Formula; System; Method; Ground-state spin multiplicity
gaseous Ta(NEt2); name: (diethylamido)tantalum; ωB97M-V//ωB97X-D3(BJ); 3